{"formula": "scandium hafnium nitride Sc3Hf5N8", "sg": "R-3m, rhombohedral", "xc": "optB88-vdW", "DOS within ~0.4 eV of E_F [states/eV per atom]": 0.259}
{"formula": "ordered AgSn0.5Ge0.5Te2", "sg": "Fmm2, orthorhombic", "xc": "optB88-vdW", "DOS within ~0.4 eV of E_F [states/eV per atom]": 0.224}
{"formula": "Sc2Al3SiGe", "sg": "Cm", "xc": "DFT (PBEsol)", "formation energy [eV/atom]": -0.6}
{"formula": "Ti5Ru4Zn intermetallic", "sg": "P4/mmm, tetragonal", "case": "(110) surface, thickness t = 8.6 Å", "xc": "PET-OMat-S (machine-learned potential)", "E_surf [J/m2]": 2.2}